r²SCAN predicts that MgCu4Sn-type NdMgNi₄ has an imaginary part of the dielectric constant due to interband transitions at 3 eV of 11 and an imaginary part of the dielectric constant due to interband transitions at 5 eV of 9.9. r²SCAN predicts that NiPdZn₂ (Fm3̄m) has a mean Bader basin volume V_Bader of Ni of 12.5 Å³, a mean Bader basin volume V_Bader of Pd of 16.5 Å³ and a mean Bader basin volume V_Bader of Zn of 11.2 Å³. r²SCAN+rVV10 gives BaAg₄Te₃ (P4/mmm) a K0 of 49 GPa. r²SCAN predicts that Ag₄OF₂ (I4/mmm) has a CIE L* of 54, an a* (CIELAB colour) of 0.00, a yellowness (b*) of -1 and a C* of 1.